r2SCAN predicts that Cs4Cu3NiAs4 (cesium copper nickel arsenide) (space group #1) has a mean density of states in a window of roughly ±0.4 eV centred on E_F of 0.496 states/eV per atom, a spin polarisation near the Fermi level of -25.02 %, a largest atomic spin magnetic moment of 0.575 μB and an energy of mixing ΔE_mix (reference states: CsCuAs and CsNiAs, both in space group C2/m) of -2.081 meV/atom.

r2SCAN gives Ba2LaFeO6 (barium lanthanum iron oxide) (space group #225) a unit cell dimension a of 8.392 Å.

PBEsol gives the (100) surface of Co4Ni8Cu (space group C2/m) (11.6 Å film) a work function φ of 4.60 eV.

PET-OMat-S+D3(BJ) (machine-learned potential) gives the Cs-Rb-Sn-Bi compound CsRbSn2Bi2 (space group #8) a G_H of 9.17 GPa, a Hill-averaged Young's modulus of 24.03 GPa, a highest phonon frequency at q = 0 for the cell used in the calculation of 143.0 cm-1, an energy of mixing ΔE_mix (reference states: CsSnBi and RbSnBi, both in space group P63mc) of 0.563 meV/atom, a ν_VRH of 0.310 and a polycrystalline longitudinal sound velocity of 2.401 km/s.

LDA gives the (101) face of Hf-Pt-Zn compound Hf5PtZn4 (space group #123) (thickness t = 12.9 Å) a work function φ of 4.28 eV.

HSE06 gives the (10-10) surface of Y3CuAl3Ge2 (space group P-62m) (12.0 Å film) (remark: doubtful: it includes the strain energy of another functional's geometry) a surface energy γ of 1.17 J m-2.

SevenNet-0 (machine-learned potential) predicts that Hf3TiN (hafnium titanium nitride) (space group #221) has a compression modulus of 174 GPa.

PBEsol predicts that SnSrP2O8 (space group #147) has a calculated max. energy gap near E_F of 3.857 eV and a calculated HOMO-LUMO energy gap ΔE_HL of 3.857 eV. In the lab, SnSrP2O8 (phase not stated) shows an optical gap of 3.76 eV (UV absorption edge, UV-Vis absorption).